Computed values

| compound | space group | case | method | remark | result |
|---|---|---|---|---|---|
| ordered GaP$_{0.6}$As$_{0.4}$ | Cm | (010) slab, film 7.8 angstroms in thickness | DFT (PBEsol) | - | electron affinity 4.2 eV |
| HfZr$_3$Sb$_2$As$_2$ | P3m1 | point defect Bi$_{As}$ (next to 6 Zr), 1 out of 8 | PET-OMAD-S (machine-learned potential) | - | substitution energy 2.3 eV |
| K$_2$NiF$_6$ | Fm$\bar{3}$m | (110) slab, film 11.4 angstroms in thickness | r2SCAN+rVV10 | - | ionization energy 8.6 eV |
| Sc$_2$CoSi$_2$ | C2/m | - | MS-B86bl | doubtful: it includes the strain energy of another functional's geometry | energy of formation -0.8 eV/atom |